{"compound": "ZnO (zinc oxide)", "system": "Mg–H defect pair (Mg_Zn–H_i), charge +1, Cs symmetry, local vibrational mode: the 3rd highest of 7 found about its light atoms, a bend or wag of H across its bond to O", "method": "r2SCAN", "harmonic wavenumber shift Δν for ¹⁸O-for-¹⁶O substitution at one oxygen atom 0.97 Å from the defect's hydrogen [cm-1]": -2.9}
{"compound": "GaAs (gallium arsenide)", "system": "O in an interstitial position (O_i), q = -2, defect density 1×10²⁰ cm⁻³, without phonon-carrier scattering", "method": "HSE06 (partly with r2SCAN force constants) + T-matrix and Boltzmann transport", "remark": "the same calculation in r2SCAN missed its lab check on dopants that give free carriers; the defect's scattering is probably a little low", "⟨τph-def⁻¹⟩ at 0.5 THz [ns⁻¹]": 0.061, "⟨τph-def⁻¹⟩ at 1 THz [ns⁻¹]": 1.2, "⟨τph-def⁻¹⟩ at 1.5 THz [ns⁻¹]": 9.9, "⟨τph-def⁻¹⟩ at 2 THz [ns⁻¹]": 83, "⟨τph-def⁻¹⟩ at 3 THz [ns⁻¹]": 67, "⟨τph-def⁻¹⟩ at 4 THz [ns⁻¹]": 74}
{"compound": "the gas-phase dissociative electron attachment e⁻ + Se(OMe)2 → Se(OMe) + OCH3⁻", "method": "B2GP-PLYP-D3(BJ)//ωB97X-D3(BJ)", "remark": "not checked against measurements", "0 K thermochemical limit for the reaction [eV]": 0.90}
{"compound": "pseudomorphic W on Pt(100)", "system": "2 monolayers", "method": "r2SCAN+rVV10", "electronic work function (EWF) [eV]": 4.87, "closest film–substrate contact to Pt, first film layer [Å]": 2.68, "Bader atomic charge averaged over the first layer [e]": 0.64, "absolute Hirshfeld spin moment per atom of the top layer [μ_B]": 0.00, "d-band center of the top layer relative to the Fermi level [eV]": 0.05}
{"compound": "surface obtained by adding 5.6 O atoms per nm² to the bare (100) face of TiN", "system": "recoil ejection of O from the surface, PKA: outermost O with 2 O–Ti bonds to the surface, E_PKA = 9.942 eV, direction: outward normal, cell: 0.71 nm², temperature: 0 K, one trajectory", "method": "r2SCAN molecular dynamics", "spin moment inside the atomic spheres of the oxygen at 5.08 fs [μ_B]": 0.00, "spin moment inside the atomic spheres of the oxygen at 11.17 fs [μ_B]": 0.00, "spin moment inside the atomic spheres of the oxygen at 17.88 fs [μ_B]": 0.96, "spin moment inside the atomic spheres of the oxygen at 27.99 fs [μ_B]": 1.12, "spin moment inside the atomic spheres of the oxygen at 40.73 fs [μ_B]": 1.25, "spin moment inside the atomic spheres of the oxygen at 53.53 fs [μ_B]": 1.32}
{"compound": "W(CO)6 adsorbed on Ir(111)-(2×2)-O with 0.25 ML O in fcc hollows", "system": "0.98 intact molecules per nm²", "method": "r2SCAN+rVV10", "remark": "at best metastable, as a reacted form is lower in r2SCAN+rVV10", "min. nonbonded d(O···Ir), O in adsorbate, Ir in surface [Å]": 2.85}
{"compound": "amorphous oxide with a metal composition of In:Ga:Zn = 1:2:1", "system": "O vacancy (charge +1; the missing O was bonded to 1 In, 1 Ga and 1 Zn; nearest metals Ga at 1.9 Å, Zn at 2.0 Å, In at 2.9 Å, Ga at 3.1 Å and Ga at 3.2 Å)", "method": "HSE06 on r2SCAN geometries", "remark": "not checked against measurements; a learned potential made the glass; this form is never the stable one in HSE06", "In, Ga and H hyperfine-induced ESR width (SD of the full spectrum about its centre) [mT]": 95.6, "overall ESR hyperfine broadening from In, Ga and H nuclei (standard deviation σ, single dominant nucleus excluded) [mT]": 7.3, "unpaired-spin participation ratio relative to the cell size (about 170 atoms)": 0.028}
{"compound": "pyrrole adsorbed on Co(0001), with a full layer of H in fcc hollows", "system": "1.19 intact molecules per nm²", "method": "rev-vdW-DF2", "remark": "not checked against measurements", "adsorption energy (negative if bound) [eV]": -0.45}
{"compound": "clean Si(001)-2×1", "system": "band of the scissor of PH2 bonded to Si (one mode per cell) at the reacting site after the step PH3(g) → PH2* + H* (at the two atoms of one dimer (bare Si and bare Si)), 2.4 nm² cell", "method": "PBEsol", "remark": "the product may have lower forms", "band position (harmonic approximation) [cm-1]": 1023}
{"compound": "cubic RhAl (rhodium aluminide)", "space_group": "Pm-3m, no. 221", "method": "PBEsol on rescaled r2SCAN geometries", "remark": "not checked against measurements", "bulk ballistic conductance per unit area along [111] at 300 K [×10¹⁵ S/m²]": 0.430}
{"compound": "amorphous-phase InGaZnO4", "system": "In atom (bonded to 5 O at 2.06 to 2.27 Å), defect-free quenched configuration #6", "method": "LAK on r2SCAN geometries", "remark": "such values missed their lab check, which had only other elements; a learned potential made the glass", "¹¹⁵In quadrupole coupling C_Q (eQV_zz/h) [MHz]": -176}
{"compound": "otherwise clean Ge(001)-2×1", "system": "reaction SiH2Cl* → SiHCl* + H* (decomposition of an adsorbed fragment; the group's H moves to a surface Ge atom that is bonded to its site, and its Si atom bonds to a surface Ge atom that is bonded to its site) at neighbouring atoms of two dimers in one row (Ge-SiH2Cl and Ge-Cl), 2.56 nm² cell", "method": "HSE06-D3(BJ)//r2SCAN+rVV10", "remark": "r2SCAN+rVV10 missed its lab check on barriers; a state with two lone dangling bonds may have a lower, spin-polarized form", "activation energy from the start of the reaction path [eV]": 0.77, "activation energy of the reverse reaction [eV]": 0.49}
{"compound": "amorphous oxide with a metal composition of In:Ga:Zn = 10:1:1", "system": "O atom (bonded to 4 In; to 3 In without the defect; 3.76 Å from the defect) at an O vacancy holding one H (charge +1; as H on metal; the missing O was bonded to 4 In; nearest metals In at 2.2 Å, In at 2.2 Å, In at 2.3 Å, In at 2.3 Å and In at 3.4 Å)", "method": "r2SCAN", "remark": "such values missed their lab check; a learned potential made the glass", "C_Q(¹⁷O) [MHz]": 3.48, "asymmetry ηQ of the quadrupole coupling tensor": 0.15}
{"compound": "gaseous InCl2(OSiMe3)", "system": "name: dichloro(trimethylsiloxo)indium", "method": "ωB97M-V without VV10//ωB97X-D3(BJ)", "remark": "not checked against measurements", "isotropic static electronic polarizability [Å³]": 18.7}
{"compound": "a-Al2O3 (7.2 OH/nm²)", "system": "reaction O-H* + Ru(dmbd)(CO)3 → O-Ru(CO)3(dmbd·H)* (Ru(dmbd)(CO)3 = tricarbonyl(2,3-dimethylbutadiene)ruthenium), A = 1.11 nm² per cell", "method": "rev-vdW-DF2//r2SCAN+rVV10", "remark": "r2SCAN+rVV10 missed its lab check on barriers; a lower path may exist; one patch of a glass that a learned potential made; the slab has a lower form", "Ea from the adsorbed state [eV]": 1.26, "transition-state energy relative to the separated reactants [eV]": 0.41}
{"compound": "amorphous Si3N4 with 4.3 NH2 and 4.3 NH per nm²", "system": "MoCl5 adsorbed on a full inhibitor layer of benzotriazole (bound by benzotriazole + NH2* → C6H4N3* + NH3; 3.4 per nm²), 1.16 nm² cell", "method": "transition-state theory on r2SCAN+rVV10", "remark": "not checked against measurements; one patch of a glass that a learned potential made; the slab has a lower form; with estimated vibrations", "Arrhenius activation energy for molecular desorption (400 °C) [eV]": 0.57, "log₁₀ of the Arrhenius prefactor for desorption of the intact molecule, in s⁻¹, at 400 °C": 16.5, "log10[k_des,mol (s⁻¹)] at 250 °C": 11.0, "log10[k_des,mol (s⁻¹)] at 400 °C": 12.3, "log10[k_des,mol (s⁻¹)] at 550 °C": 13.0}
{"compound": "amorphous oxide with a metal composition of In:Ga:Zn = 3:1:2", "system": "O atom (bonded to 2 Ga and 1 Zn; 3.98 Å from the defect) at an O vacancy (charge 0; the missing O was bonded to 1 In, 1 Ga and 2 Zn; nearest metals Ga at 1.7 Å, In at 1.9 Å, Zn at 2.4 Å, Zn at 2.9 Å and Zn at 2.9 Å)", "method": "r2SCAN", "remark": "not checked against measurements; a learned potential made the glass; includes a lasting rearrangement of the glass; with the core hole its sign may differ", "initial-state O 1s core-level binding energy shift relative to the O average in the defect-free film [eV]": -0.49, "initial-state oxygen 1s core-electron binding energy minus that of the same atom without the defect [eV]": -0.42}
{"compound": "aluminum at the coincidence-lattice interface of iridium (111) with the titanium-terminated (111) face of TiN", "system": "A = 1.02 nm² per solute, coincidence lattice of 16:13 surface meshes, azimuthal rotation 13.9°, TiN strained by 0.8% and 0.8%", "method": "RPBE", "remark": "the same calculation in r2SCAN missed its lab check; an idealized interface, with no sites tried inside the TiN; the conductor would break within itself first", "Rice-Wang change in work of separation per solute atom, solute on the Ir fracture surface (negative if embrittling) [eV]": -0.40}
{"compound": "amorphous oxide with a metal composition of In:Ga:Zn = 2:1:1", "system": "In atom (neighbours O at 2.01, 2.07, 2.12, 2.25 and 2.29 Å; nearest metal Zn at 3.10 Å; 1.98 Å from the defect) at an O vacancy (charge +1; the missing O was bonded to 3 In and 1 Ga; nearest metals In at 1.9 Å, In at 2.0 Å, Ga at 2.4 Å, In at 2.8 Å and Zn at 3.3 Å)", "method": "HSE06 on r2SCAN geometries", "remark": "not checked against measurements; a learned potential made the glass; it may ionize in a larger cell; this method's Ga and In couplings were 30 to 70% too small in two measured radicals; the isotropic part lacks core polarization; this form is never the stable one in HSE06", "A_iso(¹¹⁵In) [MHz]": 285, "principal hyperfine parameter Aii of ¹¹⁵In (smallest in magnitude) [MHz]": 264, "¹¹⁵In hyperfine coupling tensor principal component (intermediate in magnitude) [MHz]": 267, "largest-magnitude principal value of the ¹¹⁵In hyperfine tensor [MHz]": 324}
{"compound": "a-HfO2 (6.7 OH/nm²)", "system": "reaction Hf(NMe2)4 → HfC8H24N4(H)* (in which the surface's O-H bond parts, with what it took from the surface in brackets; Hf(NMe2)4 = tetrakis(dimethylamido)hafnium) at a full inhibitor layer of pyrrole (bound by pyrrole + OH* → C4H4N* + H2O; 3.3 per nm²), A = 1.19 nm², P = 10 Pa", "method": "transition-state theory on ωB97M-V//r2SCAN+rVV10", "remark": "not checked against measurements; from a constrained structure, not a true saddle; one patch of a glass that a learned potential made; the top may be a constrained point on the way into the layer; with estimated vibrations", "Arrhenius activation energy for reaction from the adsorbed state (250 °C) [eV]": 0.42, "log10 k_fwd (k_fwd in s⁻¹, adsorbed reactant) at 250 °C": 3.6, "log10 of the rate constant of the reverse reaction in s⁻¹ at 250 °C": 1.3, "log10 of the gross forward rate per site in s⁻¹ at 250 °C, not corrected for the reverse reaction": -1.6}
{"compound": "dicobalt hexacarbonyl tert-butylacetylene adsorbed on W(110), with half a layer of O in threefold hollows (2×1)", "system": "0.59 intact molecules per nm²", "method": "vdW-DF2", "remark": "not checked against measurements; a bond of the surface opens", "adsorption energy (negative if bound) [eV]": 0.10}
{"compound": "α-tin monoxide", "system": "Ge atom occupying a Sn lattice site (Ge_Sn)", "method": "r2SCAN+rVV10 with HSE06 band edges", "remark": "this method missed its lab check", "only stable charge state [e]": 0.00}
{"compound": "the gas-phase reaction Sn(NEtMe)4 → SnH(NEtMe)3 + MeN=CHMe", "method": "ωB97M-V//PBE0-D3(BJ)", "remark": "not checked against measurements", "ΔH‡ (298 K), one step [kJ mol⁻¹]": 219.0, "one-step Gibbs energy of the transition state relative to the reactants at 298 K and 1 bar [kJ mol⁻¹]": 221, "one-step Gibbs energy of the transition state relative to the reactants at 500 K and 1 bar [kJ mol⁻¹]": 222, "one-step Gibbs energy of the transition state relative to the reactants at 700 K and 1 bar [kJ mol⁻¹]": 223}
{"compound": "fragmentation pathway [SnHI]⁺ → SnI + [H]⁺ (gas phase)", "method": "ωB97M-V//ωB97X-D3(BJ)", "remark": "not checked against measurements", "dissociation energy D_0 [eV]": 7.23}